Simulation summary

When an iron interstitial in β-Si3N4 (charge +2, spin 2, about Ci symmetry, nucleus: Si with 4 N at 1.72 to 1.78 Å, 3.47 Å from the atom with the most spin, mean of 2 alike, the 2nd highest in isotropic coupling's size of 3 such) is calculated with DD-PBE0 on HSE06 geometries, the net spin on the atom (in its Voronoi cell) is 0.002 electrons.
When a defect pair of carbon on a lattice site and zinc on a lattice site in diamond cubic Si (space group Fd-3m) (charge 0, spin 1, about C3v symmetry, nucleus: Si with 4 Si at 2.36 to 2.37 Å, 3.85 Å from the atom with the most spin, mean of 3 alike) is calculated with PBEsol on HSE06 geometries, the net spin on the atom (in its Voronoi cell) is 0.021 electrons.
We ran r²SCAN on HSE06 geometries on a defect pair of the carbon self-interstitial and the carbon self-interstitial in 4H-SiC (4H polytype, charge +1, spin 1/2, about Cs symmetry, nucleus: C with 2 C at 1.32 to 1.39 Å and 1 Si at 1.78 Å, part of the defect and with the most spin) and found that its net spin on the atom (in its Voronoi cell) is 0.197 electrons.
We ran HSE06 on a defect pair of magnesium replacing silicon and an oxygen monovacancy in quartz (SiO2) (space group P3221) (charge +1, spin 1/2, about C1 symmetry, nucleus: Si with 4 O at 1.58 to 1.81 Å, part of the defect, 5.81 Å from the atom with the most spin) (remark: HSE06, which gave the structure, may spread the hole too far) and found that its net spin on the atom (in its Voronoi cell) is 0.000 electrons.
We ran DD-PBE0 on HSE06 geometries on a defect pair of nitrogen replacing oxygen and an oxygen monovacancy in ferroelectric orthorhombic HfO2 (charge 0, spin 1/2, on the O site with 3 Hf at a mean 2.10 Å and the O site with 4 Hf at a mean 2.18 Å, about C1 symmetry, nucleus: Hf with 5 O at 2.03 to 2.24 Å and 1 N at 2.07 Å, 3.94 Å from the atom with the most spin) (remark: the electron may be partly the host's own) and found that its net spin on the atom (in its Voronoi cell) is 0.135 electrons.
When a vacancy of Si in zinc-blende SiGe (space group F-43m) (an ordered alloy, charge -1, spin 3/2, about Td symmetry, nucleus: Si with 4 Ge at 2.40 to 2.41 Å, 6.17 Å from the atom with the most spin, mean of 12 alike) is calculated with PBEsol on HSE06 geometries, the net spin on the atom (in its Voronoi cell) is 0.018 electrons.
We ran r²SCAN on HSE06 geometries on a vacancy of Ga next to a vacancy of P in zinc-blende GaP (space group F-43m) (charge +2, spin 1, about Cs symmetry, nucleus: P with 3 Ga at 2.35 to 2.36 Å, with the most spin) and found that its net spin on the atom (in its Voronoi cell) is 0.531 electrons.